DFT results

DFT (r2SCAN) gives a (001)-oriented film of InMg3Pd (~9 Å thick, indexed on the ordered crystal's axes, outermost In replaced by Tl) (remark: doubtful) a work function of 3.99 eV.

DFT (r2SCAN) gives a (11-20)-oriented surface of CMg2NTi4 in P-3m1 (7.6 Å slab) a work function of 3.37 eV.

DFT (r2SCAN) gives a (001) film of Al5Se8 (about 10 Å thick, with Te for the outermost Se) a work function of 5.56 eV.

BEEF-vdW gives a (110)-oriented surface of In3PtSc4 in P4/mmm (4.6 Å slab) a work function of 3.78 eV.

vdW-DF2 predicts that a (010)-oriented surface of Cu5Ni in Amm2 (5.0 Å slab) has a work function of 4.83 eV.

DFT-PBEsol gives the (110) surface of TiAu2Al in Fm-3m (11.3 Å film) a work function of 4.64 eV.

DFT (r2SCAN) gives a (10-11)-oriented surface of Mo6Ni7 in R-3m (8.0 Å slab) a work function of 4.45 eV.

r2SCAN+SOC predicts that a neutral Cl vacancy in a sheet of ZrCl (36-atom cell) (remark: doubtful) has a work function of 4.49 eV.

DFT-PBEsol predicts that a (010)-oriented surface of gadolinium monosilicide (GdSi) in Pnma (7.7 Å slab) has a work function of 3.26 eV.

TM gives a (110)-oriented surface of AgInPtSc in F-43m (11.6 Å slab) a work function of 4.17 eV.

DFT-PBEsol gives a (001)-oriented surface of AsNiTi2 in P2_1/m (13.1 Å slab) a work function of 3.46 eV.

optPBE-vdW gives the (101) surface of HfSb2 in I4/mcm (11.3 Å film) a work function of 4.52 eV.